First-principles data

When MgZn2Te3 in P3m1 is calculated with r²SCAN, the formation energy is -0.71 eV/atom. We ran SCAN on HfTi4S5Se5 in P3m1 (remark: doubtful: it includes the strain energy of another functional's geometry) and found that its formation energy is -1.43 eV/atom. When Ga3Al3Sb3Bi2As in Cm is calculated with PET-MAD-S 1.6 (machine-learned potential), the formation energy is -0.20 eV/atom. We ran r2SCAN+D3(BJ) on a 2D slab of CdCl2 in R-3m (1 ML) and found that its formation energy is -1.33 eV/atom. We ran PBEsol on AlInB2O6 in R-3 and found that its formation energy is -2.45 eV/atom. We ran TPSS on NbVN2 in Pmm2 and found that its formation energy is -1.10 eV/atom. When rock-salt InN is calculated with PBE+D3 (remark: doubtful: it includes the strain energy of another functional's geometry), the formation energy is 0.07 eV/atom. Measurements on InN (P63mc) find a formation enthalpy of -4.8 kcal/mol (298 K). We ran RPBE on Si3Ge9N16 in P1 (remark: doubtful: it includes the strain energy of another functional's geometry) and found that its formation energy is -0.09 eV/atom.